Calculated properties

ThRu2 (I41/amd), Fe substituting for Ru, under +1% of biaxial strain in the (001) plane, 1 in 16 by DFT (PBEsol) → DOS near E$_{F}$ (about ±0.4 eV) 1.121 states/eV per atom, spin polarisation of the electronic states near the Fermi level -2.78 %, total spin magnetic moment of the cell 2.516 Bohr magnetons, maximum local spin moment 2.171 Bohr magnetons
ordered Sn$_{0.5}$Ge$_{0.5}$ (P2$_{1}$/m, #11), neutral missing germanium atom (next to 4 Sn), supercell of 24 atoms by DFT (PBE) → DOS near E$_{F}$ (about ±0.4 eV) 0.260 states/eV per atom
ordered In$_{0.5}$Ga$_{0.5}$Te (R$\bar{3}$m, #166), substitutional palladium impurity at the indium site, on 1 of 7 sublattice sites by DFT (r2SCAN) → DOS near E$_{F}$ (about ±0.4 eV) 0.347 states/eV per atom
PbTaS$_{2}$ (P6$_{3}$/mmc, #194), substitutional oxygen impurity at the sulfur site, x_O = 6.25% by WC → DOS near E$_{F}$ (about ±0.4 eV) 0.280 states/eV per atom
W$_{2}$NbCN$_{2}$ (P3m1, #156) by MS2 → DOS near E$_{F}$ (about ±0.4 eV) 0.286 states/eV per atom
gamma-MoC, neutral nitrogen interstitial, supercell of 36 atoms by DFT-LDA → DOS near E$_{F}$ (about ±0.4 eV) 0.223 states/eV per atom
Ni$_{6}$CoMn (P4/mmm, #123), neutral missing nickel atom (next to 4 Co and 8 Ni), supercell of 32 atoms by DFT (PBEsol) → DOS near E$_{F}$ (about ±0.4 eV) 1.206 states/eV per atom, spin polarisation of the electronic states near the Fermi level -43.19 %, total spin magnetic moment of the cell 34.67 Bohr magnetons, maximum local spin moment 3.256 Bohr magnetons
Hg$_{2}$Mg$_{3}$Li$_{3}$ (P$\bar{6}$m2, #187), neutral magnesium-on-lithium antisite, supercell of 24 atoms by DFT (PBEsol) (remark: doubtful) → DOS near E$_{F}$ (about ±0.4 eV) 0.327 states/eV per atom
MoNb$_{2}$TiSi$_{8}$ (C222, #21), substitutional gallium impurity at the silicon site (next to 1 Mo, 3 Nb, 9 Si and 1 Ti), on 1 of 16 sublattice sites by rev-vdW-DF2 → DOS near E$_{F}$ (about ±0.4 eV) 0.370 states/eV per atom
B2 CoAl (Pm-3m), Zn substituting for Al, 6.25% Zn by DFT (PBE) → DOS near E$_{F}$ (about ±0.4 eV) 0.426 states/eV per atom
NiPt7 (P4/mmm), far pair by LDA (VWN) → DOS near E$_{F}$ (about ±0.4 eV) 1.582 states/eV per atom, spin polarisation of the electronic states near the Fermi level -14.45 %, total spin magnetic moment of the cell 3.804 Bohr magnetons, maximum local spin moment 0.737 Bohr magnetons
NbWS3Te (P3m1), Sb substituting for Te, under +0.8% of biaxial strain in the (0001) plane (on the ordered crystal's own axes), 1 in 4 by DFT-LDA (remark: doubtful) → DOS near E$_{F}$ (about ±0.4 eV) 0.543 states/eV per atom
Si2GeSn (P3m1) by DFT (PBEsol) → DOS near E$_{F}$ (about ±0.4 eV) 0.097 states/eV per atom
Au (Fm$\bar{3}$m, #225) by DFT (PBEsol) → DOS near E$_{F}$ (about ±0.4 eV) 0.303 states/eV per atom
Zn$_{3}$V (Pm$\bar{3}$m, #221), substitutional chromium impurity at the vanadium site, on 1 of 8 sublattice sites by DFT (PBEsol) → DOS near E$_{F}$ (about ±0.4 eV) 0.488 states/eV per atom, spin polarisation of the electronic states near the Fermi level 1.74 %, total spin magnetic moment of the cell 0.130 Bohr magnetons
WTi$_{7}$C$_{4}$ (R3m, #160) by DFT (r2SCAN) (remark: doubtful: the average over energy may be far from the value at the Fermi level itself, and can even change the other way) → DOS near E$_{F}$ (about ±0.4 eV) 0.585 states/eV per atom
ordered SrNiSi$_{0.5}$Ge$_{0.5}$ (Pmm2, #25), neutral missing nickel atom (next to 1 Ge and 2 Si), supercell of 24 atoms by DFT (r2SCAN) → DOS near E$_{F}$ (about ±0.4 eV) 0.744 states/eV per atom
NbTa$_{2}$N$_{3}$ (P$\bar{6}$, #174), substitutional zirconium impurity at the tantalum site (3-fold site), on 1 of 12 sublattice sites by LAK → DOS near E$_{F}$ (about ±0.4 eV) 0.083 states/eV per atom
NbTaN (P31m, #157), neutral oxygen interstitial, supercell of 27 atoms by DFT (PBEsol) → DOS near E$_{F}$ (about ±0.4 eV) 0.417 states/eV per atom
ordered Ga$_{0.4}$Al$_{0.6}$ (C2/m, #12) by DFT (PBEsol) (remark: doubtful) → DOS near E$_{F}$ (about ±0.4 eV) 0.357 states/eV per atom
CuSe$_{2}$ (Pnnm, #58) by DFT (PBE) → DOS near E$_{F}$ (about ±0.4 eV) 0.458 states/eV per atom
Al$_{6}$NbTi (C2/m, #12), neutral hydrogen interstitial, supercell of 24 atoms by rVV10 → DOS near E$_{F}$ (about ±0.4 eV) 0.257 states/eV per atom
Ga$_{3}$Lu (Pm$\bar{3}$m, #221), substitutional tantalum impurity at the lutetium site, x_Ta = 25% by DFT (PBE) (remark: doubtful: the k-mesh, or the interpolation on it, may be too coarse) → DOS near E$_{F}$ (about ±0.4 eV) 0.334 states/eV per atom
Mo4FeCoB4 (P4/m) by DFT (PBEsol) → DOS near E$_{F}$ (about ±0.4 eV) 0.648 states/eV per atom, spin polarisation of the electronic states near the Fermi level -12.38 %, maximum local spin moment 1.804 Bohr magnetons